{"compound": "MgZn₃Te₂SSe", "space_group": "Amm2", "method": "HSE06", "average electron effective mass [m₀]": 0.16}
{"compound": "BaTaNbF6", "space_group": "P312", "method": "optPBE-vdW", "average electron effective mass [m₀]": 0.27}
{"compound": "Ba₂SrAs₂O₈", "space_group": "R3̄m", "method": "r2SCAN", "average electron effective mass [m₀]": 0.43}
{"compound": "Na₂BeS₂", "space_group": "Ibam", "method": "optB88-vdW", "average electron effective mass [m₀]": 0.31}
{"compound": "Ga3BP3Bi", "space_group": "Amm2", "method": "PBEsol", "remark": "doubtful: the gap is so narrow that the bands may be inverted", "average electron effective mass [m₀]": 0.16}
{"compound": "Pb₅Se₄Te", "space_group": "R3̄m", "method": "PBEsol", "remark": "doubtful: the gap is so narrow that the bands may be inverted", "average electron effective mass [m₀]": 0.11}
{"compound": "ZrGeC2", "space_group": "P3m1", "method": "r2SCAN", "remark": "doubtful", "average electron effective mass [m₀]": 0.35}
{"compound": "RbB2NbO6", "space_group": "R-3", "method": "PBEsol", "remark": "doubtful", "average electron effective mass [m₀]": 1.01}
{"compound": "Cu3VSSe3", "space_group": "R3m", "method": "r2SCAN+rVV10", "average electron effective mass [m₀]": 1.62}
{"compound": "CsKTl₂O₂", "space_group": "Cm", "method": "r2SCAN+D3(BJ)", "average electron effective mass [m₀]": 0.47}
{"compound": "BaRuCdH₆", "space_group": "Cm", "method": "PBEsol", "average electron effective mass [m₀]": 1.00}
{"compound": "KHCl₂", "space_group": "R3̄m", "method": "WC", "average electron effective mass [m₀]": 0.51}
{"compound": "Zn2GaPN4", "space_group": "I-4", "method": "r2SCAN", "average electron effective mass [m₀]": 0.29}
{"compound": "Zr₂SnS₆", "space_group": "C2/m", "method": "r2SCAN+D3(BJ)", "average electron effective mass [m₀]": 0.60}
{"compound": "NbRuAs", "space_group": "F4̄3m", "method": "r2SCAN", "average electron effective mass [m₀]": 0.30}
{"compound": "ZnGa2S2Te2", "space_group": "C2", "method": "HISS", "average electron effective mass [m₀]": 0.26}